Computed values

When a single Cu adatom on Ag(111) under 1.5% of biaxial compression is calculated with r2SCAN+rVV10, the shortest distance to an Ag atom at the transition state of the lowest-barrier hop is 2.46 angstrom, the Δz from the clean surface's topmost atom, at the saddle point of the hop with the lowest activation energy is 1.85 angstrom, the Bader charge at the saddle point for the most favorable hop is 0.06 e and the size of the adatom's Hirshfeld spin moment at the activated state of the easiest hop is 0.00 Bohr magnetons.